Computed values

Q: What does r2SCAN+rVV10 give for a ferroelectric Pca2_1 Hf0.5Zr0.5O2(001) film sandwiched between Nb(110) electrodes under short-circuit conditions (8 cation planes thick, ordered alloy, bcc Nb strained to fit the film, abrupt single-domain model, polarization counted from cubic fluorite, polarized from bottom to top, with one O moved from the film's outermost layer into the electrode at the bottom interface, one per 79 Å², neutral cell) (remark: not checked against measurements)?
A: The d(vacancy–nearest Zr) after relaxation is 1.95 Å, the d(vacancy–nearest O) after relaxation is 2.55 Å, the d(vacancy–nearest Nb) after relaxation is 2.04 Å and the optimized distance between the moved O and the nearest Nb atom is 2.10 Å.